At the SevenNet-l3i5+D3(BJ) (machine-learned potential) level, Zr2N2ClBr (R3m) shows a Voigt–Reuss–Hill shear modulus of 24.92 GPa, a VRH Young's modulus of 64.95 GPa, a c11 of 161.3 GPa, a c12 of 85.77 GPa, a c13 of 19.88 GPa and a c33 of 46.65 GPa.
According to DFT (PBE), neutral antisite hafnium on the zirconium sublattice in HfZrAl (Ima2, no. 46) (24 atoms per supercell) has a mean density of states in a window of roughly ±0.4 eV centred on EF of 0.975 states/eV per atom.